| compound | system | method | remark | result |
|---|---|---|---|---|
| Cu₂O(100) with bridging OH at an areal density of 5.6/nm², standing in for copper's native oxide | H2 adsorbed on a full inhibitor layer of acetylacetone (enol) (bound by Hacac + OH* → C5H7O2* + H2O; 2.8 per nm²), 1.43 nm² cell | HSE06-D3(BJ)//r2SCAN+rVV10 | r2SCAN+rVV10 missed its lab check on layers' densities and losses | ΔE_ads for the molecularly adsorbed state (negative = stable) -0.06 eV |
| elementary step Rh(CH₂CHCH₂)(CO)₂* + H* → Rh(CO)₂* + CH₃CHCH₂* on Rh(111) | - | harmonic transition-state theory on optB88-vdW//rev-vdW-DF2 | the same calculation in rev-vdW-DF2 missed its lab check on barriers; DFT didn't follow the whole path | log10(kf/s⁻¹) at 200 °C, per site at unit coverages 0.2; log10(kf/s⁻¹) at 300 °C, per site at unit coverages 2.4; log10(kf/s⁻¹) at 400 °C, per site at unit coverages 3.9; log10 of the reverse rate constant in s⁻¹ at 300 °C, per site at unit coverages 5.0 |
| gaseous MoF5(SH) | name: pentafluoro(sulfanyl)molybdenum | ωB97M-V without VV10//ωB97X-D3(BJ) | not checked against measurements | isotropic static electronic polarizability 10.8 Å3 |
| GaAs (F-43m) with Ge on 6.25% of the Ga sites (1.4×10²¹ cm⁻³) | periodic array of neutral dopants, at the undoped r2SCAN lattice, no spin-orbit coupling | TASK on r2SCAN geometries | the same calculation in HSE06 missed its lab check; the sampled k-points may miss some valleys | absorption-edge blueshift for the pristine host with as many added electrons and a uniform compensating background 0.876 eV; optical mass of the pristine host at the same free-electron density with compensating jellium 0.237 m_e; unscreened ħω_p (undoped host, same electron count, jellium background) 2.83 eV |
| breakdown of CHCHCCH already adsorbed on molybdenum (110) into C₂H₂* and CHC* | - | rev-vdW-DF2 | this method missed its lab check | activation energy from the adsorbed reactant 0.41 eV |
| a free-standing (001) film of 6 cation layers cut from β (C2/m) Ga2O3 | indexed on a 12.2 × 3.0 × 5.8 Å cell, 2×1 cell, with 4 H2O taken up on each face per 37 Å² cell | one-shot HSE06 on r2SCAN+rVV10 orbitals and geometries | the same calculation in r2SCAN+rVV10 missed its lab check | specific surface energy (mean of both faces, relative to the crystal and free H2O at 0 K) -0.69 J m⁻²; [E(slab + n H₂O) − E(bare slab) − n E(H₂O)]/n -1.244 eV |
| the third intermediate in the aqueous cleavage of the Si-O bond of SiF3-OSiH3 (a cluster model of SiO2) by NH2O⁻ | 3 further explicit waters, etchant at 1 mol/L, associative path; at this point: adduct | ωB97M-V/SMD//B3LYP-D4 | - | Si–O(leaving group) Wiberg bond index 0.65; IAO atomic charge at the Si centre 1.98 e; partial charge on the leaving oxygen from intrinsic atomic orbital analysis -1.01 e |
| reaction C₂H₅* → CH₃* + CH₂* on Ru/Si-terminated CsCl-type RuSi(110) | - | harmonic transition-state theory on optB88-vdW//rev-vdW-DF2 | the same calculation in rev-vdW-DF2 missed its lab check on barriers | log10 k_fwd (s⁻¹) at 200 °C -7.3; log10 k_fwd (s⁻¹) at 300 °C -3.9; log10 k_fwd (s⁻¹) at 400 °C -1.4; log10 of the reverse rate constant in s⁻¹ at 300 °C, per site at unit coverages 2.3 |
| a free-standing (001) film of 6 cation layers cut from tetragonal (P42/nmc) HfO2 | indexed on a 3.6 × 3.6 × 5.2 Å cell, with 2 HCl taken up on each face per 25 Å² cell | one-shot HSE06 on r2SCAN+rVV10 orbitals and geometries | not checked against measurements; sensitive to the arrangement of H | ΔIP vs. bare film (bulk VBM reference, mean of both surfaces) 0.89 eV |
| clean Ru(0001) | reaction [C7H5O]* + Ru(tmm)(CO)3 → [C7H5O]Ru(tmm)(CO)2* + CO (Ru(tmm)(CO)3 = tricarbonyl(trimethylenemethane)ruthenium) at a full inhibitor layer of benzaldehyde (bound by benzaldehyde → C7H5O* + ½ H2; 2.5 per nm²), 1.57 nm² cell, gas at 10 Pa | transition-state theory on rev-vdW-DF2//r2SCAN+rVV10 | not checked against measurements; an unconfirmed saddle; with estimated vibrations | log10 of the net turnover frequency in s⁻¹ at 150 °C, neglecting competing reactions -14.9; log10 of the net turnover frequency in s⁻¹ at 250 °C, neglecting competing reactions -12.3; log10 of the net turnover frequency in s⁻¹ at 350 °C, neglecting competing reactions -10.5 |
| K adatom defect in free-standing monolayer MoSe₂ (2H phase) | - | HSE | such sites, shapes and spins missed their lab check | net magnetic moment from spin at q = +1 0.0 Bohr magnetons; d_min(K–Se) in charge state +1 3.35 Å; z(K) − z(outer atomic plane), charge state q = +1 2.75 Å; Bader charge of K for the defect in charge state +1 0.92 e; net magnetic moment from spin at q = 0 1 Bohr magnetons; d_min(K–Se) in charge state 0 3.23 Å |
| the gas-phase reaction Al(CH3)F2 → AlF + CH3F | - | PBE0-D3(BJ) | not checked against measurements | heat of reaction, ΔH, at 298 K 330.3 kJ/mol; reaction entropy change, ΔSr, at 298 K and 1 bar 123 J/(mol K) |
| α-cristobalite SiO2(101) with 2.4 OSiMe3 and 2.4 OH per nm² | O atom (in O3; bonded to 2 O) of reacted O3 (turned into CH3O3 (with CH3 from the slab, on Si)), coverage 0.61 per nm² | r2SCAN ΔSCF on r2SCAN+rVV10 geometries | not checked against measurements; one of several forms of this termination; other products may be lower | initial-state O 1s CLS vs O bonded to O in O₃(g) -0.15 eV |
| gas-phase reaction C6H5NH2 + Si(NH2)(OSiH3)3 → NH3 + Si(OSiH3)3(NHC6H5) | second reactant: a molecular model of an amino group on oxide; surface modeled: silicon oxynitride | transition-state theory with Eckart tunneling on PBE0-D3(BJ)//ωB97X-D3(BJ) | not checked against measurements | log10 of the high-pressure-limit rate constant (cm³ molecule⁻¹ s⁻¹) at 100 °C -32.0; log10 of the high-pressure-limit rate constant (cm³ molecule⁻¹ s⁻¹) at 200 °C -29.1; log10 of the high-pressure-limit rate constant (cm³ molecule⁻¹ s⁻¹) at 300 °C -27.2; log10 of the high-pressure-limit rate constant (cm³ molecule⁻¹ s⁻¹) at 400 °C -25.8 |
| amorphous Si3N4 with 4.3 NH2 and 4.3 NH per nm² | reaction NH2* + OctSH → C8H17S* + NH3 (OctSH = 1-octanethiol), 2.33 nm² cell, gas at 10 Pa | transition-state theory on HSE06-D3(BJ)//r2SCAN+rVV10 | not checked against measurements; its edge-sharing tetrahedra may be unusually reactive; one patch of a glass that a learned potential made; the slab has a lower form | kB T² d ln k_des/dT for the gaseous product at 250 °C 0.43 eV; common logarithm of k_des in s⁻¹ for the volatile product at 250 °C 10.6 |
| AlMe3 adsorbed on GaN(0001), with H on three in four of the top Ga atoms | coverage 0.95 per nm², intact | ωB97M-V//r2SCAN+rVV10 | not checked against measurements; the slab has an unscreened polarization field; a bond of the surface opens | adsorption energy relative to ½ Al2Me6 -1.19 eV |